Calculated properties

Task: estimate the r2SCAN+U result for AgCo2F6 (silver cobalt fluoride) (P-1, no. 2).
Answer: mean phonon frequency 240 cm-1, Debye temperature of the mean phonon frequency 460 K, widest phonon gap 0 cm-1, zero point energy 44.6 meV/atom and isochoric specific heat at 298 K 0.581 J/(g K)

Task: estimate the r2SCAN meta-GGA result for the Ca-Pt-In compound CaPtIn2 (Cmcm, no. 63).
Answer: mean phonon frequency (Ca) 155 cm-1, mean phonon frequency (Pt) 91 cm-1 and mean phonon frequency (In) 112 cm-1

Task: estimate the r2SCAN+rVV10 result for TiMoTe3F (P3m1).
Answer: mean phonon frequency 165 cm-1, Debye temperature of the mean phonon frequency 316 K, widest phonon gap 22 cm-1, zero point energy 30.7 meV/atom and isochoric specific heat at 298 K 0.258 J/(g K)

Task: estimate the r2SCAN meta-GGA result for IrVO5 (iridium vanadium oxide) (C2/c, no. 15).
Answer: mean phonon frequency (Ir) 197 cm-1, mean phonon frequency (V) 406 cm-1 and mean phonon frequency (O) 452 cm-1

Q: What does r2SCAN meta-GGA give for SrAg2SiS4 (I222, no. 23)?
A: The mean phonon frequency (Ag) is 72 cm-1, the mean phonon frequency (Sr) is 87 cm-1, the mean phonon frequency (Si) is 388 cm-1 and the mean phonon frequency (S) is 239 cm-1.

Task: estimate the r2SCAN meta-GGA result for VS (Cmcm).
Answer: mean phonon frequency (V) 202 cm-1 and mean phonon frequency (S) 285 cm-1

Task: estimate the r2SCAN meta-GGA result for BaTe2O6 (Cmcm, no. 63).
Answer: mean phonon frequency (Ba) 71 cm-1, mean phonon frequency (Te) 219 cm-1 and mean phonon frequency (O) 427 cm-1

Q: What does r2SCAN meta-GGA give for Na3SnSi3O9F (C2/m, no. 12)?
A: The mean phonon frequency (Na) is 195 cm-1, the mean phonon frequency (Sn) is 215 cm-1, the mean phonon frequency (Si) is 601 cm-1, the mean phonon frequency (O) is 509 cm-1 and the mean phonon frequency (F) is 245 cm-1.